Q: What does MACE-MPA-0 (machine-learned potential) give for In_Cr (site 2 of 2) in titanium chromium nitride (TiCrN2) [P-3m1] (1/12 substitution) (remark: not the ground state)?
A: The substitution energy E_sub is 2.00 eV.

Q: What does rVV10 give for neutral V_Pb (site 1 of 5) in SnPb5S5Te [Cm] (36-atom cell, μi = μi(pure element))?
A: The formation energy E_f is 2.14 eV.

Task: estimate the r2SCAN+SOC result for a (1 0 0) slab of yttrium scandium nitride (YSc2N3) [Pmmn] (film 6.5 angstroms in thickness) (remark: doubtful: it includes the strain energy of another functional's geometry).
Answer: surface energy σ 2.43 J/m^2

Q: What does hybrid DFT (HSE06) give for Cu substituting for Fe in Zr4FeNi [I422] (1 in 4)?
A: The substitution energy E_sub is -0.90 eV.

Task: estimate the DFT (r2SCAN) result for the Ti-Ta-Nb compound TiTaNb3 [C2/m].
Answer: a-axis length 13.93 Å, b lattice parameter 4.616 Å, lattice constant c 5.768 Å, crystal density 9.453 g cm⁻³, average nearest-neighbor distance 2.811 Å and conventional-cell β 106.0 deg

Task: estimate the DFT-PBEsol result for neutral N_i in Mn-Pd-Ga compound MnPd14Ga [P4/mmm] (32-atom host supercell).
Answer: density of electronic states g(E) within roughly 0.4 eV on either side of the Fermi level 1.082 states/eV per atom, spin polarisation near the Fermi level 1.59 %, net spin magnetization integrated over the cell 8.632 μ_B and maximum local spin moment 3.885 μ_B

Task: estimate the DFT (r2SCAN) result for a (10-10) slab of scandium platinum telluride (Sc6PtTe2) [P-62m] (film 6.7 angstroms in thickness).
Answer: surface energy σ 0.87 J/m^2

Q: What does PBEsol+U give for the (110) surface of Mg3Gd [Fm-3m] (7.7 Å film) (remark: not the ground state)?
A: The spin polarisation near the Fermi level is -2.37 % and the maximum local spin moment is 7.111 μ_B.

Task: estimate the HSE12 result for a (11-20) slab of platinum nickel fluoride (PtNiF2) [R-3m] (film 8.4 angstroms in thickness).
Answer: magnetization M 0.62 μB per atom

Q: What does HSEsol give for the (0001) surface of AuAl [P63/mcm] (9.5 Å film)?
A: The density of electronic states g(E) within roughly 0.2 eV on either side of the Fermi level is 0.253 states/eV per atom.

Q: What does DFT (r2SCAN) give for Cd_In in ordered IrIn0.2Al0.8 [P4/mmm] (1/4 substitution)?
A: The substitution energy E_sub is 0.20 eV.

Task: estimate the DFT (r2SCAN) result for In_Al in iron aluminum silicide (Fe4AlSi3) [P4/mmm] (1/4 substitution).
Answer: density of electronic states g(E) within roughly 0.4 eV on either side of the Fermi level 0.448 states/eV per atom

Q: What does hybrid DFT (HSE06) give for Co substituting for Ni in Ni2Cu4Al9 [P-3m1] (1 in 6)?
A: The density of electronic states g(E) within roughly 0.4 eV on either side of the Fermi level is 0.175 states/eV per atom.

Task: estimate the DFT (r2SCAN) result for Cd_Hf (4-fold site) in hafnium silicide (Hf3Si2) [P4/mbm] (doped with 8.33% cadmium).
Answer: density of electronic states g(E) within roughly 0.4 eV on either side of the Fermi level 0.479 states/eV per atom

Q: What does DFT-PBEsol give for the (101) surface of CaSc4Zn5 [P4/mmm] (9.9 Å film)?
A: The vacuum work function is 3.48 eV.

Q: What does DFT (LDA) give for ScSbSe [P4/nmm]?
A: The density of electronic states g(E) within roughly 0.2 eV on either side of the Fermi level is 0.455 states/eV per atom.